Calculated properties

Formula	Space group	Case	Theory	Result	observed
monoclinic HfGeO4	No. 12	-	HSE06	strong-absorption edge at α = 10 × 10⁴ cm⁻¹ 6.543 eV; R at 589 nm 8.978 %; index of refraction n for 589 nm light 1.856; k (589 nm) 0.000; index of refraction n for 193 nm light 2.321; k (193 nm) 0.115	-
monoclinic Te2O2SeS	No. 6	-	TASK	strong-absorption edge at α = 10 × 10⁴ cm⁻¹ 3.213 eV; R at 589 nm 24.04 %; index of refraction n for 589 nm light 2.924; k (589 nm) 0.000; index of refraction n for 193 nm light 1.418; k (193 nm) 1.884	-
hexagonal SnHgSeTe	No. 186	-	r²SCAN+rVV10	strong-absorption edge at α = 10 × 10⁴ cm⁻¹ 1.558 eV; R at 589 nm 36.45 %; index of refraction n for 589 nm light 3.689; k (589 nm) 1.110; index of refraction n for 193 nm light 1.253; k (193 nm) 1.935	-
monoclinic TiZrBaO5	No. 15	at the lattice parameters of BaZrGeO5	PBEsol	strong-absorption edge at α = 10 × 10⁴ cm⁻¹ 4.216 eV; R at 589 nm 14.68 %; index of refraction n for 589 nm light 2.242; k (589 nm) 0.000; index of refraction n for 193 nm light 2.395; k (193 nm) 1.332	-
TlRbSn2O3	R-3m	-	BEEF-vdW	strong-absorption edge at α = 10 × 10⁴ cm⁻¹ 1.852 eV; R at 589 nm 28.77 %; index of refraction n for 589 nm light 2.892; k (589 nm) 1.045; index of refraction n for 193 nm light 1.508; k (193 nm) 1.200	-
orthorhombic SnSe	No. 62	+3.6% shear deformation between [100] and [010]	LDA	strong-absorption edge at α = 10 × 10⁴ cm⁻¹ 1.306 eV; R at 589 nm 50.83 %; index of refraction n for 589 nm light 4.763; k (589 nm) 2.353; index of refraction n for 193 nm light 0.876; k (193 nm) 2.002	unstrained SnSe (Pnma): refractive index = 3.8 (at 589 nm)
monoclinic CdBaGeS4	No. 11	-	HSE06	strong-absorption edge at α = 10 × 10⁴ cm⁻¹ 4.207 eV; R at 589 nm 16.55 %; index of refraction n for 589 nm light 2.372; k (589 nm) 0.000; index of refraction n for 193 nm light 2.575; k (193 nm) 1.637	-
monoclinic CdLi4N2	No. 12	under biaxial strain of +1.2% in the (0001) plane	r²SCAN	strong-absorption edge at α = 10 × 10⁴ cm⁻¹ 2.252 eV; R at 589 nm 28.12 %; index of refraction n for 589 nm light 3.237; index of refraction n for 193 nm light 1.420; k (193 nm) 1.107	-